Q: What does OFR2 give for Ca<sub>2</sub>AgSn [Fm-3m, cubic]?
A: The formation energy per atom is -0.5 eV/atom.

Q: What does LAK give for BeZn<sub>2</sub>Se<sub>2</sub>Te [P3m1, trigonal]?
A: The formation energy per atom is -0.7 eV/atom.